- Rh2P on InAlAs2(001): r2SCAN with HSE06 band edges (remark: this method failed its lab check) Φ_Bn 0.75 eV, Φ_Bp 0.61 eV